low-density amorphous InGaZnO$_{4}$ (4.75 g/cm³), Ga atom (bonded to 4 O; 3.16 Å from the defect) at an O vacancy holding one H (charge -1; as H on metal; the missing O was bonded to 3 In; nearest metals In at 1.6 Å, In at 1.9 Å, In at 2.1 Å, Zn at 3.0 Å and Zn at 3.3 Å) by r2SCAN (remark: not checked against measurements; a learned potential made the glass; it may ionize in a larger cell; metals trap two of the electrons, and in HSE06 such forms are almost never as stable as charge +1; without the cell's charged background, about 0.2 eV higher per unit of positive charge; with the core hole its sign may differ) => Ga 1s binding energy shift in the initial-state approximation, relative to the Ga mean in the pristine film -0.03 eV, initial-state Ga 1s core-level shift (CLS) from the same atom's binding energy in the pristine structure -0.23 eV